Formula & Space group & System & Method & Remark & Result \\
\hline
CoIn3 & P42/mnm & +1.6% biaxial strain in the (100) plane & SCAN+rVV10 & - & N(E) within ~0.4 eV of E$_F$ 0.435 states/eV per atom \\
trigonal PbCa$_2$CuSi$_2$O$_8$ & P-3m1 & lattice fixed to that of BaCa$_2$CuSi$_2$O$_8$ & MVS & - & N(E) within ~0.4 eV of E$_F$ 0.184 states/eV per atom; spin polarization near the Fermi level -99.97 %; largest local magnetic moment (spin contribution) 0.755 μ_B \\
monoclinic Ge$_4$Si$_5$C$_3$ & Cm & 4 GPa & DFT (LDA) & - & N(E) within ~0.4 eV of E$_F$ 0.298 states/eV per atom \\
orthorhombic CrWB$_8$ & Pmn2$_1$ & 8 GPa & r2SCAN-L & - & N(E) within ~0.4 eV of E$_F$ 0.117 states/eV per atom \\
orthorhombic TiBi$_2$ & Pnma & lattice fixed to that of HfBi$_2$ & DFT (LDA) & - & N(E) within ~0.4 eV of E$_F$ 0.779 states/eV per atom \\
cubic zinc diarsenide & Pa-3 & - & DFT-HSE06 & - & N(E) within ~0.4 eV of E$_F$ 0.466 states/eV per atom \\
cubic silver arsenate & P-43n & -3% biaxial strain parallel to (001), zero out-of-plane strain & DFT-PBEsol & - & N(E) within ~0.4 eV of E$_F$ 0.305 states/eV per atom; strain energy 18.07 meV per atom; ⟨σ$_∥$⟩ (tension positive) -6.967 GPa \\
orthorhombic HfZrTi$_6$N$_8$ & Fmmm & - & DFT-PBEsol & - & N(E) within ~0.4 eV of E$_F$ 0.394 states/eV per atom \\
ZrRuSi & Pnma & - & LAK & - & N(E) within ~0.4 eV of E$_F$ 0.393 states/eV per atom \\
Zr8NiPtGa2 & P422 & - & DFT-PBEsol & - & N(E) within ~0.4 eV of E$_F$ 1.209 states/eV per atom; G$_H$ 27.04 GPa; Hill-averaged Young's modulus 75.69 GPa; elastic tensor component C$_{11}$ 180.1 GPa; elastic tensor component C$_{12}$ 111.8 GPa; elastic tensor component C$_{13}$ 93.87 GPa \\
monoclinic CoAuInSb & Pm & ordered, space group Pm, 50% unlike pairs & DFT-PBEsol & - & N(E) within ~0.4 eV of E$_F$ 0.605 states/eV per atom; relative energy E$_{rel}$ (reference: Pmn21 ordering) -4.522 meV per atom \\
orthorhombic PdNi & Cmcm & without spin polarization & DFT-r2SCAN & - & N(E) within ~0.4 eV of E$_F$ 2.203 states/eV per atom; ΔE relative to the ferromagnetic (FM) start 176.0 meV per Ni atom \\
γ-Cu$_9$In$_4$ & - & - & DFT-r2SCAN & - & N(E) within ~0.4 eV of E$_F$ 0.183 states/eV per atom \\
monoclinic HfVSe$_4$ & P2$_1$/m & moments aligned ferromagnetically & DFT (LDA) & - & N(E) within ~0.4 eV of E$_F$ 0.494 states/eV per atom; spin polarization near the Fermi level 43.51 %; largest local magnetic moment (spin contribution) 1.144 μ_B \\
tetragonal Zr$_2$FeIr & P4/mmm & ↑↑↓ spin order & DFT (LDA) & - & N(E) within ~0.4 eV of E$_F$ 0.781 states/eV per atom; spin polarization near the Fermi level 8.25 %; largest local magnetic moment (spin contribution) 1.177 μ_B \\
B5AlP5As & P3m1 & -3% uniaxial strain along [11-20] & DFT-HSE06 & - & N(E) within ~0.4 eV of E$_F$ 0.065 states/eV per atom \\
monoclinic GaBAl$_3$O$_8$ & Cm & - & mBEEF & doubtful: the average over energy may be far from the value at the Fermi level itself, and can even change the other way & N(E) within ~0.4 eV of E$_F$ 0.412 states/eV per atom \\
orthorhombic ZrCoGe & Pnma & under uniaxial strain of -2% in the [010] direction & HISS & - & N(E) within ~0.4 eV of E$_F$ 0.456 states/eV per atom \\
Ni5Si & Pmmn & spins ferromagnetic & MS-PBEl & - & N(E) within ~0.4 eV of E$_F$ 0.847 states/eV per atom; spin polarization near the Fermi level -35.29 %; largest local magnetic moment (spin contribution) 0.433 μ_B \\
trigonal PtSn$_2$Ta$_2$S$_{10}$ & P-3m1 & lattice fixed to that of PtSn$_2$V$_2$S$_{10}$ & DFT (LDA) & - & N(E) within ~0.4 eV of E$_F$ 0.248 states/eV per atom \\
monoclinic Ge$_{10}$SiC & Cm & 4 GPa & DFT-PBEsol & - & N(E) within ~0.4 eV of E$_F$ 0.110 states/eV per atom \\
WMo2CrC4 & Imm2 & Imm2 order with 44% unlike pairs & DFT-r2SCAN & - & N(E) within ~0.4 eV of E$_F$ 0.246 states/eV per atom; relative energy E$_{rel}$ (reference: Amm2 ordering) -0.157 meV per atom \\
Fr8Pd4Bi3Sb & Imm2 & - & DFT-r2SCAN & - & N(E) within ~0.4 eV of E$_F$ 0.673 states/eV per atom \\
cubic LaAu$_7$O$_{12}$ & Im-3 & - & DFT (LDA) & - & N(E) within ~0.4 eV of E$_F$ 0.308 states/eV per atom \\
rhombohedral Sn$_3$O & R32 & - & DFT-PBEsol & - & N(E) within ~0.4 eV of E$_F$ 0.410 states/eV per atom \\
orthorhombic Nb$_4$WCr$_3$N$_4$ & Amm2 & under uniaxial strain of +1% in the [100] direction & DFT-PBEsol & - & N(E) within ~0.4 eV of E$_F$ 0.381 states/eV per atom; strain energy 1.598 meV per atom; uniaxial tensile stress (negative in compression) 4.479 GPa \\
orthorhombic Ba$_2$Fe$_{13}$O$_{22}$ & Cmce & - & DFT-PBEsol & - & N(E) within ~0.4 eV of E$_F$ 0.696 states/eV per atom; spin polarization near the Fermi level -78.71 %; largest local magnetic moment (spin contribution) 3.426 μ_B \\
NiCu10Al3 & P3m1 & at 12 GPa & vdW-DF3-opt1 & doubtful & N(E) within ~0.4 eV of E$_F$ 0.383 states/eV per atom \\
orthorhombic Sc$_4$Te$_3$Se & Cmmm & ordered, space group Imma, 42% unlike pairs & DFT-r2SCAN & - & N(E) within ~0.4 eV of E$_F$ 0.610 states/eV per atom; relative energy E$_{rel}$ (reference: Cmmm ordering) -0.005 meV per atom \\
WMo2TiSe8 & P3m1 & - & rVV10 & - & N(E) within ~0.4 eV of E$_F$ 0.198 states/eV per atom \\
tetragonal Sc$_4$CoRu$_3$C$_8$ & I-42m & 6 GPa & DFT-HSE06 & - & N(E) within ~0.4 eV of E$_F$ 0.321 states/eV per atom \\
orthorhombic germanium antimonide & Pmna & lattice fixed to that of SnSb & AM05 & doubtful & N(E) within ~0.4 eV of E$_F$ 0.537 states/eV per atom \\